First-principles data

Q: What does HSE06 give for a Si atom (bonded to 4 O at 1.62 to 1.63 Å; 4.1 Å into the amorphous SiO2 from the interface) in a stack of SiO2 on (001) silicon (model 3) (remark: one small model of the interface)?
A: The ground-state intrinsic atomic orbital (IAO) charge on the silicon atom is 1.86 e.

Q: What does HSE06 give for a Si atom (bonded to 3 O at 1.62 to 1.63 Å and 1 C at 1.88 Å; 1.1 Å into the amorphous SiO2 from the interface at the C face (000-1) of 4H-SiC) in a stack of nitrided SiO2 on the polar faces of 4H-SiC (remark: one small model of the interface)?
A: The ground-state intrinsic atomic orbital (IAO) charge on the silicon atom is 1.68 e.